Simulation summary

SiGe (F-43m) with S on 3.12% of the Si sites (7.3×10²⁰ cm⁻³), ordered alloy, periodic array of neutral dopants, at the undoped r2SCAN lattice, site symmetry -43m by r2SCAN meta-GGA (remark: not checked against measurements; another form is close in energy, and other methods may prefer it) => mean nearest-neighbor distance of S 2.527 Å, displacement of S from the lattice site 0.00 Å, mean nearest-neighbor distance of the replaced atom in the undoped host 2.402 Å, mean linear lattice strain if the cell were freed 0.083 %, linear lattice strain per dopant density 1.13 Å³, calculated change in the band gap from the dopants' lattice strain alone 0.004 eV